When the reaction O-SiH(NMe2)2* + tBuOH → O-SiH(NMe2)(OtBu)* + HNMe2 (co-reactant's ligand exchange; following O-H* + SiH(NMe2)3 → O-SiH(NMe2)2* + HNMe2; the grafted Si is bonded to one O of the surface) on (101) face of α-cristobalite (SiO2) bearing 4.9 single silanols (≡Si–OH) per square nanometre (1.63 nm² cell) is calculated with HSE06-D3(BJ)//r²SCAN+rVV10, the calculated gap of the thin slab with its surface states (before the step) is 5.27 eV, the highest occupied level of the slab (before the step, relative to vacuum) is -6.13 eV, the lowest unoccupied level of the slab (before the step, relative to vacuum) is -0.86 eV, the calculated gap of the thin slab with its surface states (after the step, with any gaseous product gone) is 5.19 eV, the highest occupied level of the slab (after the step, with any gaseous product gone, relative to vacuum) is -6.11 eV and the lowest unoccupied level of the slab (after the step, with any gaseous product gone, relative to vacuum) is -0.93 eV.
When the etch step (*Ge)2(*SiF)GeF → the surface without it + GeF2(g) (GeF2 leaving, with its neighbour's F; once the site has reacted with 1 F2) on bare Si0.5Ge0.5(100) with buckled dimers (p(2×2)) (1.22 nm² cell) is calculated with HSE06-D3(BJ)//r²SCAN+rVV10 (remark: its k-points omit Γ, so the gap may be too wide; one random arrangement of the alloy), the calculated gap of the thin slab with its surface states (before the step) is 1.04 eV, the highest occupied level of the slab (before the step, relative to vacuum) is -5.90 eV and the lowest unoccupied level of the slab (before the step, relative to vacuum) is -4.86 eV.
We ran r²SCAN+rVV10 on the etch step (*Ge)GeHF2 → *GeF + GeHF(g) (GeHF leaving) on Ge(111), with one H on each top Ge atom (1.25 nm² cell) (remark: its k-points omit Γ, so the gap may be too wide; the saddle covers only part of the step) and found that its calculated gap of the thin slab with its surface states (at the transition state) is 1.32 eV.
We ran r²SCAN+rVV10 on the etch step (*N)(*O)2Si(OH) + H2O(g) → (*N)(*O)Si(OH)2 + *OH (H2O breaking the Si-O back bond) on amorphous Si2N2O with NH2, OH and NH surface densities of 1.7, 3.4 and 3.4 nm⁻², respectively (at the Si that starts bonded to O at 1.62, O at 1.63, O at 1.63 and N at 1.71 Å, whose 1.63 Å bond breaks, 1.18 nm² cell) (remark: one patch of a glass that a learned potential made; one site of one small amorphous model; the surface is metastable, as it has a lower form) and found that its calculated gap of the thin slab with its surface states (before the step) is 4.45 eV.
When the etch step (*Si)3SiBr + H2O(g) → (*Si)3Si(OH) + HBr(g) (H2O replacing Br) on Si(111), with one Br on each top Si atom (1.15 nm² cell) is calculated with r²SCAN+rVV10 (remark: its k-points omit Γ, so the gap may be too wide), the calculated gap of the thin slab with its surface states (before the step) is 1.28 eV, the calculated gap of the thin slab with its surface states (at the transition state) is 1.26 eV and the calculated gap of the thin slab with its surface states (after the step, with any gaseous product gone) is 1.29 eV.
When the etch step (*N)2Si(OH)2 + H2O(g) → (*N)Si(OH)3 + *NH (H2O breaking the Si-N back bond, with a neighbouring group of the surface as the proton's relay; once the site has reacted with 1 H2O; the site also has a dative bond to *NH2) on β-Si3N4(0001) with 6.0 OH and 6.0 NH per nm² (1.50 nm² cell) is calculated with r²SCAN+rVV10 (remark: one edge is a state of the slab's back; the surface is metastable, as it has a lower form), the calculated gap of the thin slab with its surface states (before the step) is 4.61 eV.
We ran HSE06-D3(BJ)//r²SCAN+rVV10 on the etch step *AlBr2 + HBr(g) → *AlBr2-Br + H (on 1 O) (HBr splitting its H-Br bond; once the site has reacted with 2 HBr) on bare (0001) surface of α-Al2O3 (1.37 nm² cell) (remark: the reference surface relaxed to a lower form; the site starts with other ligands than the equation's) and found that its calculated gap of the thin slab with its surface states (before the step) is 5.00 eV, its highest occupied level of the slab (before the step, relative to vacuum) is -7.56 eV, its lowest unoccupied level of the slab (before the step, relative to vacuum) is -2.56 eV and its calculated gap of the thin slab with its surface states (with the products adsorbed) is 4.26 eV.
When the reaction AlMe3 → AlMe2* + Me* (dissociative adsorption) on bare Cu2O(111) (1.24 nm² cell) is calculated with r²SCAN+rVV10 (remark: the reference surface relaxed to a lower form; the saddle covers only part of the step), the calculated gap of the thin slab with its surface states (at the transition state) is 0.92 eV.
When the reaction O-H* + MoO2Cl2 → O-MoO2Cl* + HCl (first ligand exchange) on hydroxylated monoclinic HfO2(-111), with 2.3 terminal OH, 2.3 bridging OH and 2.3 H2O per nm² (1.31 nm² cell) is calculated with HSE06-D3(BJ)//r²SCAN+rVV10, the calculated gap of the thin slab with its surface states (before the step) is 5.85 eV, the highest occupied level of the slab (before the step, relative to vacuum) is -7.28 eV and the lowest unoccupied level of the slab (before the step, relative to vacuum) is -1.43 eV.
We ran HSE06-D3(BJ)//r²SCAN+rVV10 on the etch step *ZrF + HF(g) → *ZrF-F + H (on 1 O), where F is shared with Zr (HF splitting its H-F bond; once the site has reacted with 1 HF) on bare (001) surface of monoclinic ZrO2 (1.07 nm² cell) (remark: the surface is metastable, as it has a lower form) and found that its calculated gap of the thin slab with its surface states (before the step) is 5.02 eV, its highest occupied level of the slab (before the step, relative to vacuum) is -8.31 eV, its lowest unoccupied level of the slab (before the step, relative to vacuum) is -3.29 eV and its calculated gap of the thin slab with its surface states (with the products adsorbed) is 5.07 eV.
When the reaction B(C2H5)3(g) + H* → B(C2H5)2* + C2H6(g) (exchange with a surface group; the molecule's C atom bonds to the surface group's H atom, and the rest of the molecule stays on the surface) at a surface Al atom on H-covered AlN(0001) (H on three top atoms in four, 1.00 nm² cell) is calculated with HSE06-D3(BJ)//r²SCAN+rVV10 (remark: its k-points omit Γ, so the gap may be too wide), the calculated gap of the thin slab with its surface states (before the step) is 4.84 eV, the highest occupied level of the slab (before the step, relative to vacuum) is -8.65 eV, the lowest unoccupied level of the slab (before the step, relative to vacuum) is -3.81 eV, the calculated gap of the thin slab with its surface states (at the transition state) is 3.48 eV, the calculated gap of the thin slab with its surface states (after the step, with any gaseous product gone) is 3.76 eV and the highest occupied level of the slab (after the step, with any gaseous product gone, relative to vacuum) is -6.60 eV.